amorphous SiO2 with 4.1 OH per nm², C atom (in CH3; bonded to 3 H, and to Si of the surface) of reacted AlMe3 (split into C2H6Al (on O) and CH3 (on Si)), coverage 0.69 per nm² by PBEsol ΔSCF on r2SCAN+rVV10 geometries (remark: its lab check passed, but had no case like this; one small patch, and a learned potential made the glass; the surface is metastable, as it has a lower form; other products may be lower) => C 1s XPS binding energy referred to the vacuum level of the surface before adsorption and calibrated to a single measured peak 290.60 eV